Simulation summary

optB88-vdW//rev-vdW-DF2 gives the loss of one O atom from adsorbed MoOI₂ to the Mo(110) surface, leaving MoI₂* and O* (remark: the same calculation in rev-vdW-DF2 missed its lab check; the saddle has no imaginary mode on a rigid slab) an energy barrier for the surface reaction from the adsorbed initial state of 0.16 eV.